First-principles data

tetragonal intermetallic Ti2NbPd (space group P4/mmm), (110) slab, 11.2 Å film / DFT-LDA (remark: doubtful: it includes the strain energy of another functional's geometry) / surface energy 2.3 J/m2
orthorhombic niobium cobalt boride NbCo2B2 (space group Cmc2_1), (010) slab, 9.5 Å film / SevenNet-l3i5 (machine-learned potential) / surface energy 2.8 J/m2
tetragonal europium nickel germanide EuNiGe3 (space group I4mm), (100) slab, 6.4 Å film / SevenNet-l3i5 (machine-learned potential) / surface energy 0.7 J/m2
monoclinic intermetallic Co3Ni8 (space group C2/m), (100) slab, 11.3 Å film / EAM (force field) / surface energy 2.7 J/m2
HgZn2S2Se (space group R3m), (11-20) surface, 7.9 Å film / GGA-PBEsol / surface energy 0.2 J/m2
tetragonal intermetallic TaCoAl2 (space group P4/mmm), (110) slab, 12.0 Å film / PET-OMat-S (machine-learned potential) / surface energy 2.0 J/m2
YGe (space group I41/amd), (001) surface, 10.6 Å film / GGA-PBEsol / surface energy 1.0 J/m2
Y2Ag2Sn (space group P4/mbm), (100) surface, 3.8 Å film / PET-OMat-S (machine-learned potential) / surface energy 0.9 J/m2
hexagonal Cl2IK (space group P6_3/mmc), (11-20) slab, 5.0 Å film / r²SCAN / surface energy 0.1 J/m2
tetragonal intermetallic Ti3PdNi2 (space group P4/mmm), (101) slab, 10.8 Å film / PET-OMat-S (machine-learned potential) / surface energy 1.9 J/m2
orthorhombic CoPS (space group Pmn2_1), (010) slab, 13.1 Å film / r²SCAN / surface energy 1.6 J/m2
hexagonal cadmium oxide CdO (space group P6_3/m), (0001) slab, 5.6 Å film / vdW-DF2 (remark: doubtful: it includes the strain energy of another functional's geometry) / surface energy 0.7 J/m2; vs lab value: CdO (Fm-3m): mean surface energy 0.5 J/m² (rough surface enthalpy from heat of dissolution of powder, heat of solution calorimetry)
orthorhombic Ag2GeO3 (space group Cmc2_1), (100) slab, 14.5 Å film / r²SCAN / surface energy 0.3 J/m2
rhombohedral intermetallic NbAu2Ag (space group R3m), (11-20) slab, 7.3 Å film / r²SCAN / surface energy 1.3 J/m2
monoclinic intermetallic Pd4Au2Cu5 (space group C2/m), (100) slab, 19.2 Å film / GGA-PBEsol / surface energy 1.8 J/m2
tetragonal intermetallic TiPtAu (space group I4mm), (110) slab, 9.4 Å film / r2SCAN+SOC (remark: doubtful: it includes the strain energy of another functional's geometry) / surface energy 1.5 J/m2